When the reaction Al(Me-amd)(C2H5)2* → Al(C2H5)2* + Me-amd* on Al/Cu-terminated θ-CuAl2(101) (Me-amd: N,N'-dimethylacetamidinate) is calculated with RPBE//rev-vdW-DF2 (remark: this method puts whole depositions too far uphill), the reaction energy E_rxn, non-interacting separate adsorbates is -0.06 eV.
When the decomposition of HBr* to Br* and H* on the (110) surface of Mo₃Si, Si-terminated and precovered with 7.4 Br per nm² (surface cell area 1.35 nm²) is calculated with r²SCAN+rVV10//rev-vdW-DF2 (remark: not checked against measurements), the reaction energy E_rxn, non-interacting separate adsorbates is -0.17 eV.
When the surface reaction SiI₂CH₃* → CH₃* + SiI₂* on tetragonal MoSi₂(110) (Mo/Si termination) is calculated with optB88-vdW//rev-vdW-DF2 (remark: not checked against measurements), the reaction energy E_rxn, non-interacting separate adsorbates is 0.78 eV.
We ran rev-vdW-DF2//r²SCAN+rVV10 on the etch step I(g) → I (on the site's own Ge), with none of the surface's bonds parted (the first reaction of I• near the Ge-Ge back bond of (*Ge)3GeI) on Ge(111) with every top Ge atom bearing a single H (1.25 nm² surface cell) (remark: not checked against measurements; its electronic state is in doubt; the product is barely a minimum; without the halogen atom's spin-orbit coupling) and found that its energy of reaction, separated reactants to product is -0.48 eV.
We ran optB88-vdW//rev-vdW-DF2 on the reaction H2* → 2 H* on Si-terminated IrSi(011) (axes b < a < c) precovered with 7.6 Si per nm² (surface cell area 1.57 nm²) (remark: not checked against measurements) and found that its reaction energy E_rxn, non-interacting separate adsorbates is -0.97 eV.
We ran rev-vdW-DF2 on Ta(CH₃O)(NH₂)* → Ta(CH₃O)* + NH₂* on the N-terminated ε-TaN(10-11) surface (remark: this method puts whole depositions too far uphill) and found that its reaction energy E_rxn, non-interacting separate adsorbates is -0.12 eV.
When the reaction Si-O + HCl → Si-Cl + H-O of one molecule with one Si-O bond in amorphous SiO2 of ordinary density, built by bond switching (at one 1.63 Å bond picked for a low product, with the attacked Si bonded to 4 O, and the leaving O to 2 Si at an angle of 130° to the bond) is calculated with rev-vdW-DF2 on r²SCAN+rVV10 geometries (remark: the same calculation in r2SCAN+rVV10 missed its lab check on reaction energies; the glass is a bond-switching model), the E(product) − E(empty glass) − E(free molecule) is 0.00 eV.
When the elementary step SiH₂Cl₂* → SiH₂Cl* + Cl* on the Si-terminated (10-12) surface of TaSi₂ at a preadsorbed Si coverage of 11.8 nm⁻² (surface cell area 1.53 nm²) is calculated with RPBE//rev-vdW-DF2 (remark: not checked against measurements), the reaction energy E_rxn, non-interacting separate adsorbates is -1.18 eV.